Simulation summary

[r²SCAN] chalcopyrite CuGaSe2 [I-42d], (101) surface: E_surf = 0.5 J/m2
[r²SCAN] Fe8Si [R-3], (21-31) surface: E_surf = 2.5 J/m2
[r²SCAN] Sc6Os7Al16 [Fm-3m], (210) surface: E_surf = 2.0 J/m2
[r²SCAN] trigonal MnIr₄Ge (manganese iridium germanide) [P-3m1, #164], (0001)-oriented surface: E_surf = 1.0 J/m2